| Compound | Space group | Theory | Result |
|---|---|---|---|
| rhombohedral Ba₈PN₃Br₄ | R-3m, No. 166 | r²SCAN+rVV10 | hole effective mass in the ab plane 2.9 mₑ; effective mass of holes in the c direction 8.2 mₑ |
| monoclinic NaMnBO₃ | C2/c, No. 15 | r²SCAN+U | mh* along b 5.1 mₑ; mh* (20° from c*) 8.8 mₑ; mh at 20° to [100] 15 mₑ |
| orthorhombic Cs₂UF₈ | Imm2, No. 44 | r²SCAN | effective mass of holes in the a direction 41 mₑ; mh* along b 46 mₑ; effective mass of holes in the c direction 49 mₑ |
| monoclinic Tl₃NdEr₂S₆ | C2/m, No. 12 | r²SCAN+rVV10 | hole effective mass mh* normal to the (001) plane 0.20 mₑ; effective mass of holes in the a direction 0.58 mₑ; mh* along b 0.58 mₑ |